## thermal atomic layer deposition of molybdenum on Mo(111) from Mo(ethylbenzene)2 with HCOOH as the co-reactant, doses: 10 Pa for 2 s then 100 Pa for 10 s, with 5 s purges, PhEt: ethylbenzene
a mean-field microkinetic model on rev-vdW-DF2 (worse than guessing on published processes) results
remark: this model missed its lab check; the precursor already loosens a ligand as it lands; the model has no sink for the precursor's carbon, so any that stays limits growth; saturation is unsure, as dense layers rebuild the surface; unlimited, CVD-like growth from an endless supply of gas, with solid C favoured; the precursor alone deposits more if its residues can form a compound; not yet steady
net Mo growth per cycle (100 °C): 3.3 atoms/nm²

## GaN(10-10), with one NH2 on each top Ga and one H on each top N, reaction NH2* + H2O2 → OOH* + NH3 (surface group's replacement), 0.99 nm² cell
RPBE//r2SCAN+rVV10 results
remark: not checked against measurements
activation barrier (from the adsorbed state): 1.00 eV
transition-state energy (relative to the separated reactants): 0.75 eV
reverse barrier (from an intermediate): 0.31 eV